Computed values

When monoclinic Ba2Cu(BO3)2 (C2/m) is calculated with r2SCAN+U, the E_f is -2.7 eV per atom.
We ran r2SCAN meta-GGA on cubic Y12Co6Cu (Im-3) and found that its d_NN(Co–Co) is 2.16 Å, its first-neighbor distance r(Y–Co) is 2.70 Å and its first-neighbor distance r(Y–Cu) is 3.44 Å.
We ran r2SCAN+rVV10 on trigonal Tl3Cu2SnBr9 (P-3m1) and found that its N(E_F) including spin-orbit coupling is 0.28 per eV per atom.
When orthorhombic LaPdAu2 (Pmmn) is calculated with r2SCAN meta-GGA, the number of electrons in occupied 5d states per Au atom is 9.6 and the Au 5d-band center vs. E_F (occupied states) is -4.59 eV.
We ran r2SCAN meta-GGA on TiNbC2 (R-3m) and found that its unscreened Drude plasma frequency ħω_p is 5.91 eV, its lowest unscreened intraband plasma energy over electric-field directions is 5.86 eV, its position of the lowest plasmon resonance is 23.16 eV, its solar absorptance α_s (opaque) is 49 %, its T_vis of a 10 nm film is 41 % and its spectral extent of optical hyperbolicity is 0.00 eV.
When rhombohedral AuInGa2 (R3m) is calculated with r2SCAN meta-GGA, the E_f is -0.1 eV per atom.
When cubic HfCu2Ag (Fm-3m) is calculated with r2SCAN meta-GGA, the number of electrons in occupied 5d states per Hf atom is 3.4, the Hf 5d-band center vs. E_F (occupied states) is -2.35 eV, the number of electrons in occupied 3d states per Cu atom is 9.7, the Cu 3d-band center vs. E_F (occupied states) is -3.21 eV, the number of electrons in occupied 4d states per Ag atom is 9.7 and the Ag 4d-band center vs. E_F (occupied states) is -5.20 eV.
We ran r2SCAN meta-GGA on tetragonal LaCuON (P4/nmm) and found that its principal component of the electric field gradient at the nitrogen site is -1.39 ×10²¹ V/m², its asymmetry parameter of the electric field gradient at N is 0.00, its N quadrupolar coupling constant C_Q (absolute value) is 0.688 MHz and its highest N NQR frequency is 0.516 MHz.
When NaBa2Fe2N3 (C2/c) is calculated with r2SCAN meta-GGA, the hole effective mass along a direction 5° from [101] is 0.46 m_0, the b-axis hole mass m_h,b is 4.2 m_0 and the [10−1] hole mass is 17 m_0.
We ran r2SCAN meta-GGA on tetragonal La3TaPd12 (P4/mmm) and found that its Fermi-level density of states is 0.15 per eV per atom.
When tetragonal ZnAl2 (I4/mmm) is calculated with r2SCAN meta-GGA, the first-neighbor distance r(Zn–Al) is 2.77 Å.
We ran r2SCAN meta-GGA on Mo3Fe (Cmmm) and found that its Mo 4d PDOS at E_F (states/eV/Mo atom) is 0.49 and its Fe 3d PDOS at E_F (states/eV/Fe atom) is 0.45.
When the 119Sn Mössbauer effect in rhombohedral Ti2Ir3Sn2 (R3m) is calculated with r2SCAN meta-GGA, the site-averaged isomer shift δ_IS (CaSnO3 or SnO2 reference) is 1.27 mm/s.
When orthorhombic Na3ReBr8 (C222) is calculated with r2SCAN+rVV10, the E_f is -1.0 eV per atom.
We ran r2SCAN meta-GGA on YB4 (P4/mbm) and found that its plasma frequency is 3.33 eV, its root mean square (RMS) electron velocity on the Fermi surface is 6.63 ×10⁵ m/s, its ρ_0 × λ is 31.0 ×10⁻¹⁶ Ω m², its lowest free-carrier plasma energy is 2.92 eV, its largest principal plasma frequency is 4.04 eV and its ρ_0λ along the best axis is 21.3 ×10⁻¹⁶ Ω m².
We ran r2SCAN meta-GGA on orthorhombic Mg3Al7Si4O22 (Amm2) and found that its magnetic moment is 0.0 μB per atom.